Relaxed structures from a DFT study of CHCHCCHCHC adsorbed on Pt(111)

They can include metastable forms and reference structures, such as a clean host or a free molecule. Learned potentials proposed many of the starting structures, and made any amorphous part.

A slab (C6H4Pt76), relaxed in rev-vdW-DF2 with the first 38 atoms held:
86
Lattice="12.1874 0 0 -6.0937 10.5546 0 0 0 25" pbc="T T F"
Pt 0 0 6
Pt 4.811 0.555 6
Pt 9.622 1.111 6
Pt 2.245 1.667 6
Pt 7.056 2.222 6
Pt -0.321 2.777 6
Pt 4.49 3.333 6
Pt 9.301 3.889 6
Pt 1.924 4.444 6
Pt 6.735 5 6
Pt -0.641 5.555 6
Pt 4.169 6.111 6
Pt -3.207 6.666 6
Pt 1.604 7.222 6
Pt 6.414 7.777 6
Pt -0.962 8.333 6
Pt 3.849 8.888 6
Pt -3.528 9.444 6
Pt 1.283 9.999 6
Pt 3.207 0.37 8.283
Pt 8.018 0.926 8.283
Pt 0.641 1.481 8.283
Pt 5.452 2.037 8.283
Pt 10.263 2.592 8.283
Pt 2.886 3.148 8.283
Pt 7.697 3.703 8.283
Pt 0.321 4.259 8.283
Pt 5.132 4.814 8.283
Pt -2.245 5.37 8.283
Pt 2.566 5.925 8.283
Pt 7.377 6.481 8.283
Pt 0 7.036 8.283
Pt 4.811 7.592 8.283
Pt -2.566 8.147 8.283
Pt 2.245 8.703 8.283
Pt -5.132 9.258 8.283
Pt -0.321 9.814 8.283
Pt 4.49 10.369 8.283
Pt 1.607 0.168 10.531
Pt 11.221 1.29 10.532
Pt 1.302 2.941 10.536
Pt 6.098 3.521 10.528
Pt 3.532 4.613 10.531
Pt 0.959 5.727 10.541
Pt 5.767 6.299 10.531
Pt 3.19 7.412 10.525
Pt -4.167 7.946 10.54
Pt 5.428 9.076 10.532
Pt 6.423 0.746 10.585
Pt 3.882 1.806 10.578
Pt 8.688 2.449 10.574
Pt -1.279 4.071 10.564
Pt 8.352 5.181 10.565
Pt -1.597 6.846 10.551
Pt 0.629 8.531 10.589
Pt -1.907 9.616 10.589
Pt 2.841 10.203 10.586
Pt 12.178 0.001 12.83
Pt 9.644 1.143 12.847
Pt 2.289 1.65 12.84
Pt 7.112 2.316 12.808
Pt -0.264 2.722 12.828
Pt 4.506 3.339 12.832
Pt 1.968 4.413 12.832
Pt 6.673 5.025 12.826
Pt 4.161 6.13 12.826
Pt 1.637 7.214 12.817
Pt 6.368 7.807 12.823
Pt 3.815 8.907 12.833
Pt -3.558 9.464 12.82
Pt -0.526 5.509 12.879
Pt -3.308 6.72 12.884
Pt -0.988 8.256 12.907
Pt 4.845 0.578 13.009
Pt 1.284 10.05 13.016
Pt 9.329 3.907 13.067
C -2.165 5.539 14.036
C -0.013 10.532 14.597
C -0.984 8.268 14.895
H 6.451 0.848 15.153
C -1.976 5.989 15.387
C -0.476 9.455 15.414
C -1.443 7.216 15.743
H -2.28 5.305 16.187
H -0.427 9.582 16.507
H -1.359 7.414 16.819

A slab (C6H4Pt76), relaxed in rev-vdW-DF2 with the first 38 atoms held:
86
Lattice="12.1874 0 0 -6.0937 10.5546 0 0 0 25" pbc="T T F"
Pt 0 0 6
Pt 4.811 0.555 6
Pt 9.622 1.111 6
Pt 2.245 1.667 6
Pt 7.056 2.222 6
Pt -0.321 2.777 6
Pt 4.49 3.333 6
Pt 9.301 3.889 6
Pt 1.924 4.444 6
Pt 6.735 5 6
Pt -0.641 5.555 6
Pt 4.169 6.111 6
Pt -3.207 6.666 6
Pt 1.604 7.222 6
Pt 6.414 7.777 6
Pt -0.962 8.333 6
Pt 3.849 8.888 6
Pt -3.528 9.444 6
Pt 1.283 9.999 6
Pt 3.207 0.37 8.283
Pt 8.018 0.926 8.283
Pt 0.641 1.481 8.283
Pt 5.452 2.037 8.283
Pt 10.263 2.592 8.283
Pt 2.886 3.148 8.283
Pt 7.697 3.703 8.283
Pt 0.321 4.259 8.283
Pt 5.132 4.814 8.283
Pt -2.245 5.37 8.283
Pt 2.566 5.925 8.283
Pt 7.377 6.481 8.283
Pt 0 7.036 8.283
Pt 4.811 7.592 8.283
Pt -2.566 8.147 8.283
Pt 2.245 8.703 8.283
Pt -5.132 9.258 8.283
Pt -0.321 9.814 8.283
Pt 4.49 10.369 8.283
Pt -1.264 4.049 10.524
Pt 3.536 4.603 10.523
Pt 8.355 5.188 10.52
Pt 0.969 5.691 10.525
Pt 5.78 6.288 10.522
Pt 3.2 7.383 10.535
Pt 5.447 9.067 10.53
Pt 1.606 0.173 10.586
Pt 6.432 0.749 10.559
Pt 11.177 1.267 10.581
Pt 3.852 1.834 10.578
Pt 8.662 2.383 10.562
Pt 1.3 2.891 10.583
Pt 6.123 3.499 10.577
Pt -1.573 6.873 10.588
Pt -4.151 7.987 10.572
Pt 0.636 8.496 10.557
Pt -1.893 9.649 10.588
Pt 2.868 10.159 10.566
Pt 4.948 0.799 12.84
Pt -0.357 2.732 12.846
Pt 4.502 3.451 12.839
Pt 9.359 3.912 12.804
Pt 1.927 4.395 12.846
Pt 6.736 5.076 12.842
Pt 4.157 6.103 12.837
Pt -3.214 6.583 12.835
Pt 1.608 7.082 12.834
Pt 6.373 7.761 12.83
Pt 3.871 8.814 12.837
Pt 1.322 9.777 12.829
Pt 6.011 10.528 12.841
Pt -0.616 5.469 12.851
Pt -3.532 9.276 12.893
Pt 9.524 1.064 13.032
Pt 2.151 1.678 13.021
Pt 7.122 2.412 12.954
Pt -0.993 8.185 13.002
C 3.308 0.371 13.933
C -0.205 10.35 14.326
C 7.939 1.327 14.45
C 7.211 0.101 14.815
C -1.153 9.339 14.844
C -2.561 9.827 14.825
H 8.443 1.854 15.276
H -3.246 9.55 15.632
H -0.854 8.718 15.699
H 1.499 10.076 15.668

A slab (C6H4Pt76), relaxed in rev-vdW-DF2 with the first 38 atoms held:
86
Lattice="12.1874 0 0 -6.0937 10.5546 0 0 0 25" pbc="T T F"
Pt 0 0 6
Pt 4.811 0.555 6
Pt 9.622 1.111 6
Pt 2.245 1.667 6
Pt 7.056 2.222 6
Pt -0.321 2.777 6
Pt 4.49 3.333 6
Pt 9.301 3.889 6
Pt 1.924 4.444 6
Pt 6.735 5 6
Pt -0.641 5.555 6
Pt 4.169 6.111 6
Pt -3.207 6.666 6
Pt 1.604 7.222 6
Pt 6.414 7.777 6
Pt -0.962 8.333 6
Pt 3.849 8.888 6
Pt -3.528 9.444 6
Pt 1.283 9.999 6
Pt 3.207 0.37 8.283
Pt 8.018 0.926 8.283
Pt 0.641 1.481 8.283
Pt 5.452 2.037 8.283
Pt 10.263 2.592 8.283
Pt 2.886 3.148 8.283
Pt 7.697 3.703 8.283
Pt 0.321 4.259 8.283
Pt 5.132 4.814 8.283
Pt -2.245 5.37 8.283
Pt 2.566 5.925 8.283
Pt 7.377 6.481 8.283
Pt 0 7.036 8.283
Pt 4.811 7.592 8.283
Pt -2.566 8.147 8.283
Pt 2.245 8.703 8.283
Pt -5.132 9.258 8.283
Pt -0.321 9.814 8.283
Pt 4.49 10.369 8.283
Pt 1.604 0.168 10.547
Pt 11.208 1.297 10.527
Pt 1.285 2.946 10.528
Pt -1.297 4.069 10.531
Pt 3.536 4.607 10.525
Pt 0.958 5.73 10.53
Pt 5.777 6.29 10.534
Pt 3.203 7.399 10.531
Pt 0.628 8.511 10.54
Pt 5.448 9.071 10.535
Pt 2.872 10.189 10.523
Pt 6.399 0.754 10.589
Pt 3.869 1.817 10.596
Pt 8.62 2.421 10.589
Pt 6.115 3.515 10.59
Pt 8.352 5.226 10.588
Pt -1.615 6.851 10.565
Pt -4.159 7.957 10.568
Pt -1.919 9.629 10.57
Pt 12.137 0.027 12.832
Pt 9.608 1.116 12.826
Pt 2.206 1.702 12.833
Pt -0.346 2.781 12.829
Pt 4.458 3.371 12.83
Pt 9.304 3.919 12.841
Pt 1.925 4.444 12.828
Pt 6.741 5.044 12.849
Pt -0.61 5.507 12.827
Pt 4.167 6.112 12.825
Pt 1.625 7.196 12.828
Pt 6.352 7.79 12.828
Pt 3.836 8.895 12.827
Pt 1.314 9.977 12.804
Pt -0.874 8.299 12.875
Pt -3.635 9.526 12.881
Pt 4.803 0.539 12.994
Pt 7.036 2.247 13.035
Pt -3.218 6.671 13.06
C -2.511 8.297 14.019
C 4.995 0.366 14.952
C 6.739 2.136 14.958
C -2.445 8.804 15.358
C 5.856 1.291 15.6
H 7.367 2.796 15.569
C -1.784 9.959 15.751
H -2.933 8.206 16.137
H 5.858 1.295 16.7
H -1.757 10.148 16.831

A slab (C6H4Pt76), relaxed in rev-vdW-DF2 with the first 38 atoms held:
86
Lattice="12.1874 0 0 -6.0937 10.5546 0 0 0 25" pbc="T T F"
Pt 0 0 6
Pt 4.811 0.555 6
Pt 9.622 1.111 6
Pt 2.245 1.667 6
Pt 7.056 2.222 6
Pt -0.321 2.777 6
Pt 4.49 3.333 6
Pt 9.301 3.889 6
Pt 1.924 4.444 6
Pt 6.735 5 6
Pt -0.641 5.555 6
Pt 4.169 6.111 6
Pt -3.207 6.666 6
Pt 1.604 7.222 6
Pt 6.414 7.777 6
Pt -0.962 8.333 6
Pt 3.849 8.888 6
Pt -3.528 9.444 6
Pt 1.283 9.999 6
Pt 3.207 0.37 8.283
Pt 8.018 0.926 8.283
Pt 0.641 1.481 8.283
Pt 5.452 2.037 8.283
Pt 10.263 2.592 8.283
Pt 2.886 3.148 8.283
Pt 7.697 3.703 8.283
Pt 0.321 4.259 8.283
Pt 5.132 4.814 8.283
Pt -2.245 5.37 8.283
Pt 2.566 5.925 8.283
Pt 7.377 6.481 8.283
Pt 0 7.036 8.283
Pt 4.811 7.592 8.283
Pt -2.566 8.147 8.283
Pt 2.245 8.703 8.283
Pt -5.132 9.258 8.283
Pt -0.321 9.814 8.283
Pt 4.49 10.369 8.283
Pt 6.449 0.708 10.527
Pt 8.657 2.399 10.528
Pt 8.334 5.174 10.515
Pt -1.589 6.828 10.524
Pt -4.156 7.961 10.523
Pt -1.878 9.603 10.533
Pt 2.91 10.161 10.532
Pt 1.643 0.189 10.567
Pt 11.249 1.286 10.564
Pt 3.879 1.84 10.558
Pt 1.281 2.94 10.562
Pt 6.059 3.507 10.581
Pt -1.272 4.036 10.575
Pt 3.508 4.607 10.587
Pt 0.974 5.715 10.575
Pt 5.756 6.313 10.577
Pt 3.225 7.383 10.581
Pt 0.692 8.456 10.587
Pt 5.491 9.117 10.581
Pt 4.944 0.477 12.843
Pt 9.576 1.079 12.818
Pt 2.459 1.555 12.831
Pt 7.1 2.192 12.85
Pt 9.249 3.898 12.843
Pt 1.668 4.386 12.841
Pt 6.818 4.995 12.831
Pt -0.754 5.577 12.843
Pt -3.207 6.672 12.827
Pt 6.489 7.848 12.84
Pt 3.926 8.924 12.829
Pt -3.436 9.384 12.828
Pt -0.502 2.768 12.944
Pt 4.353 6.085 12.899
Pt -0.92 8.303 12.852
Pt 1.334 9.982 12.853
Pt 0.085 0.076 13.026
Pt 4.635 3.323 12.987
Pt 1.619 7.291 13.031
C 2.563 5.825 13.939
C 2.352 3.188 14.325
C 0.29 1.669 14.443
C 1.674 2.012 14.813
C 3.595 3.798 14.843
C 3.542 5.287 14.834
H -0.362 1.341 15.268
H 4.009 5.855 15.643
H 2.112 1.482 15.671
H 4.107 3.323 15.691

A slab (C6H4Pt76), relaxed in rev-vdW-DF2 with the first 38 atoms held:
86
Lattice="12.1874 0 0 -6.0937 10.5546 0 0 0 25" pbc="T T F"
Pt 0 0 6
Pt 4.811 0.555 6
Pt 9.622 1.111 6
Pt 2.245 1.667 6
Pt 7.056 2.222 6
Pt -0.321 2.777 6
Pt 4.49 3.333 6
Pt 9.301 3.889 6
Pt 1.924 4.444 6
Pt 6.735 5 6
Pt -0.641 5.555 6
Pt 4.169 6.111 6
Pt -3.207 6.666 6
Pt 1.604 7.222 6
Pt 6.414 7.777 6
Pt -0.962 8.333 6
Pt 3.849 8.888 6
Pt -3.528 9.444 6
Pt 1.283 9.999 6
Pt 3.207 0.37 8.283
Pt 8.018 0.926 8.283
Pt 0.641 1.481 8.283
Pt 5.452 2.037 8.283
Pt 10.263 2.592 8.283
Pt 2.886 3.148 8.283
Pt 7.697 3.703 8.283
Pt 0.321 4.259 8.283
Pt 5.132 4.814 8.283
Pt -2.245 5.37 8.283
Pt 2.566 5.925 8.283
Pt 7.377 6.481 8.283
Pt 0 7.036 8.283
Pt 4.811 7.592 8.283
Pt -2.566 8.147 8.283
Pt 2.245 8.703 8.283
Pt -5.132 9.258 8.283
Pt -0.321 9.814 8.283
Pt 4.49 10.369 8.283
Pt 11.238 1.281 10.531
Pt 8.656 2.396 10.54
Pt 1.289 2.949 10.524
Pt -1.289 4.069 10.524
Pt 3.528 4.62 10.538
Pt 0.956 5.737 10.531
Pt -1.617 6.853 10.539
Pt 3.21 7.401 10.527
Pt 0.634 8.516 10.531
Pt 5.467 9.057 10.542
Pt 2.886 10.178 10.531
Pt 1.632 0.154 10.586
Pt 6.395 0.737 10.581
Pt 3.868 1.838 10.574
Pt 6.098 3.524 10.562
Pt 8.313 5.183 10.571
Pt 5.793 6.275 10.575
Pt -4.15 7.981 10.581
Pt -1.921 9.646 10.602
Pt 0 0.005 12.835
Pt 9.66 1.098 12.832
Pt 2.197 1.708 12.817
Pt -0.32 2.785 12.827
Pt 9.352 3.887 12.824
Pt 1.893 4.476 12.831
Pt -0.651 5.563 12.827
Pt 4.133 6.16 12.823
Pt -3.223 6.641 12.838
Pt 1.596 7.225 12.831
Pt 6.41 7.759 12.841
Pt -0.937 8.324 12.822
Pt 3.868 8.893 12.829
Pt 1.311 9.971 12.825
Pt 7.142 2.167 12.87
Pt 4.409 3.376 12.874
Pt 4.809 0.609 13.012
Pt -3.518 9.454 13.033
Pt 6.735 4.991 13.074
C 6.032 3.364 14.044
C 4.625 0.741 14.971
C -3.183 9.499 14.953
C 5.927 2.882 15.39
H -3.789 8.81 15.553
C -2.307 10.344 15.607
C 5.279 1.719 15.777
H 6.373 3.506 16.173
H -2.298 10.315 16.706
H 5.229 1.54 16.858
